With transition-state theory on rev-vdW-DF2//r²SCAN+rVV10 (no better than guessing on published processes), we obtain for the initial uptake of MoO2Cl2 with no inhibitor on bare Mo(110) versus chlorinated monoclinic HfO2(-111), with 2.3 terminal Cl and 6.9 bridging Cl per nm² (gas-phase precursor at a pressure of 10 Pa) (remark: this method missed its lab check on sticking probabilities; first steps on ideal surfaces, not a film's selectivity; the limits are for a further step that takes 1 s or no time; this approach missed its lab check on selectivity; uptake on Mo(110) may be too high) a lower limit of log10 of the uptake rate on Mo(110) over that on chlorinated HfO2 (250 °C) of 8.8, a lower limit of log10 of the uptake rate on Mo(110) over that on chlorinated HfO2 (400 °C) of 8.0, a lower limit of log10 of the uptake rate on Mo(110) over that on chlorinated HfO2 (550 °C) of 7.4, a upper limit of log10 of the uptake rate on Mo(110) over that on chlorinated HfO2 (250 °C) of 15.2, a upper limit of log10 of the uptake rate on Mo(110) over that on chlorinated HfO2 (400 °C) of 15.6 and a upper limit of log10 of the uptake rate on Mo(110) over that on chlorinated HfO2 (550 °C) of 15.9.